Calculated properties

Formula  Symmetry  System  Method  Remark  Result
monoclinic ZrO2  P21/c  Hf on Zr's site next to Mg on Zr's site, charge -1, spin 1/2, about C1 symmetry, nucleus: O with 3 Zr at 2.03 to 2.18 Å, 2.87 Å from the atom with the most spin  HSE06 hybrid DFT  this charge is never the stable one  p contribution to the site's PAW-sphere spin magnetisation 0.026 electrons
α-quartz SiO2  P3221  Ga on Si's site next to Sn on Si's site, charge 0, spin 1/2, about C1 symmetry, nucleus: O with 1 Si at 1.60 Å and 1 Ga at 1.78 Å, 2.68 Å from the atom with the most spin  HSE06 hybrid DFT  -  p contribution to the site's PAW-sphere spin magnetisation 0.057 electrons
dissociation of adsorbed Al(N(CH3)2)(Me-amd) into Al(N(CH3)2)* and Me-amd* on Al/Ru-terminated RuAl(110)  -  Me-amd: N,N'-dimethylacetamidinate  harmonic transition-state theory on optB88-vdW//rev-vdW-DF2  the same calculation in rev-vdW-DF2 missed its lab check on barriers  decadic logarithm of the forward rate coefficient in s⁻¹ at 200 °C 5.5; decadic logarithm of the forward rate coefficient in s⁻¹ at 300 °C 6.7; decadic logarithm of the forward rate coefficient in s⁻¹ at 400 °C 7.5; log10 of the reverse rate constant in s⁻¹ at 300 °C, per site at unit coverages 10.1
bare (0001)-oriented cobalt surface  -  surface Co atom (bonded to 9 Co, and to Cl of the adsorbate; 0.1 Å above the adsorbate-free surface's top heavy atom; one of 4 alike) beside intact adsorbed ZrCl4, surface coverage 1.19 nm⁻²  r²SCAN ΔSCF on r²SCAN+rVV10 geometries  its lab check passed, but had no case like this; about the mean of a spin-split line  Co 2p3/2 binding energy shift relative to the substrate peak -0.18 eV; initial-state contribution to the substrate-referenced cobalt 2p3/2 binding-energy shift -0.18 eV; Co 2p3/2 final-state shift vs. the substrate line 0.00 eV
CH3CH2OH* → CH3CHOH* + H* on Rh(111) precovered with 3.0 CH2CHCH2/nm²  -  in-plane cell area 1.01 nm²  rev-vdW-DF2  this method missed its lab check on clean surfaces' barriers; it binds differently on the clean surface  ΔE_a,app (covered − clean), with gas-phase reference states 0.19 eV
Ge(110), with one H on each top Ge atom  -  etch step (*Ge)(*GeH)2Ge(OH) + H2O(g) + NH3(g) → (*GeH)2Ge(OH)2 + *GeH + NH3(g) (H2O breaking the Ge-Ge back bond, with NH3 as the proton's relay), 1.36 nm² cell  HSE06-D3(BJ)//r²SCAN+rVV10 with a ωB97M-V cluster correction  not checked against measurements  E(slab with both reactants co-adsorbed) − E(slab) − ΣE(isolated molecules) -0.79 eV; relative energy of the separated products (separated reactants = 0) 0.34 eV; reaction energy ΔE_r (free reactants to adsorbed products, desorption excluded) 0.17 eV; desorption energy E_des of the volatile product 0.17 eV
Si_Co at the CSL interface between B20-type CoSi(001) and Ti(0001)  -  one antisite atom per 1.15 nm², matched at 6:15 surface cells, rotated by 0°, Ti strained by 3.4% and -0.5%  r2SCAN meta-GGA  this method missed its lab check; an idealized interface, with no sites tried inside the Ti; the partner has distorted; r2SCAN probably overstates its magnetism; a lower, rearranged form isn't counted; may not be fully relaxed; the host has moments that may be an artifact; the interface was relaxed in a higher electronic state; the conductor would break within itself first  Rice–Wang change in W_sep per antisite atom for the antisite on the Ti-side fracture surface (negative if embrittling) -1.02 eV; change in the work of separation per area (antisite atom on the Ti fracture surface) -0.14 J/m²
GaN  P63mc  Ti on Ga's site at the perfect basal screw dislocation, Burgers vector 1/3⟨11-20⟩, line along ⟨11-20⟩, core structure: shuffle set, in the middle of a six-membered ring, one defect per 12.7 Å of line  HSE06 on r²SCAN geometries  the same calculation in r2SCAN missed its lab check in Si  defect–dislocation interaction energy, attraction counted as positive, Fermi energy 0.16 eV above the valence band edge 0.56 eV; defect–dislocation interaction energy, attraction counted as positive, Fermi energy 2.98 eV above the valence band edge 1.06 eV
clean GaP(110) slab  -  etch step (*P)2(*PH)GaBr → the surface without it + GaBr(g) (GaBr leaving; once the site has reacted with 1 HBr), surface area of 1.25 nm² per cell  rev-vdW-DF2//r²SCAN+rVV10  not checked against measurements; it's only for a move to another site  reaction energy to the adsorbed products, before desorption 1.53 eV
amorphous indium gallium zinc oxide with an atomic ratio of In:Ga:Zn = 3:2:1  -  O atom (bonded to 3 In and 1 Ga; 2.72 Å from the defect) at an O vacancy holding two H (charge +2; as one H on metal and a hydroxyl; the missing O was bonded to 2 In and 1 Ga; nearest metals In at 2.0 Å, In at 2.1 Å, Ga at 2.8 Å, Ga at 3.0 Å and Ga at 3.4 Å)  r2SCAN meta-GGA  such values missed their lab check; a learned potential made the glass; the sign means little, as η is near 1  ¹⁷O NMR quadrupolar coupling parameter C_Q 1.22 MHz; EFG asymmetry parameter η 0.90
β-Si3N4(10-10) slab terminated by 4.5 NH2 and 4.5 NH per square nanometer of surface  -  Al atom (bonded to 3 C, and to N of the surface) of intact adsorbed AlMe3, surface coverage 0.76 nm⁻²  PBEsol ΔSCF on r²SCAN+rVV10 geometries  its lab check passed, but had no case like this; its calibration, in a metal, may not carry over  Al 2p3/2 binding energy (referenced to the vacuum level of the adsorbate-free surface, calibrated to one measured line) 76.44 eV
polar o-phase (Pca21) ZrO2 (001) film with 6 layers of metal ions and vacuum on both sides  -  polar axis ∥ c, per 1×2 cell of 53 Å²: 2 OH⁻ on the positive face, 2 H⁺ on the negative face, 2 Gd-for-Zr substitutions, 1 O vacancy, with Gd in the surface cation layer at the negative end of the polarization  r²SCAN+rVV10  not checked against measurements; includes a lasting rearrangement of the host  mean Gd ECoN 5.35; average Gd bond length 2.274 Å; average Bader effective charge of Gd 2.12 e; shortest interatomic distance d(Gd–Gd) 3.50 Å; shortest Gd–V_O distance 2.24 Å; mean change in the vectors of bonds distant from the dopant sites 0.01 Å
AlH(CH3)2 adsorbed on Al-terminated θ-CuAl2(001) precovered with 6.8 I per nm²  -  1.46 nm² cell  rev-vdW-DF2  this method missed its lab check on clean surfaces; the surface itself rearranges; an adsorbed state may be short-lived; it binds differently on the clean surface  weakening of adsorption relative to the clean surface (positive if weaker) 0.42 eV
alpha-quartz germania  -  O vacancy adjacent to a P dopant on a Ge site, charge -1, C1 symmetry, local vibrational mode: the highest of 7, mainly a stretch of O-P  r2SCAN meta-GGA  -  mode kinetic energy fraction on O at 1.48 Å from the defect's P 0.56; proportion of the vibrational mode's kinetic energy localised on the phosphorus of the defect 0.41; angle of the mode eigenvector to the crystallographic c axis at the defect's phosphorus atom 80 deg
cubic MgZn3Se4  P-43m  P dopant on a Se site, atomically ordered alloy  r²SCAN with HSE06 band edges  a charge may not be stable; this method missed its lab check  highest stable charge q 2 e
bare (110)-oriented tantalum surface  -  surface Ta atom (bonded to 10 Ta, and to Cl and Si of the adsorbate; 0.1 Å above the adsorbate-free surface's top heavy atom; Ta-Ta 2.81 to 3.39 Å, Ta-adsorbate Cl 2.60 Å, Ta-adsorbate Si 2.82 Å) beside reacted SiHCl3 (split into ClSi (on Ta), H (on Ta) and 2 × Cl (on Ta)), surface coverage 0.81 nm⁻²  PBEsol ΔSCF on r²SCAN+rVV10 geometries  its lab check passed, but had no case like this; other products may be lower  E_B(Ta 4f7/2) (E_F = 0, calibrated to one experimental line) 22.20 eV; Ta 4f7/2 binding energy shift relative to the substrate peak 0.64 eV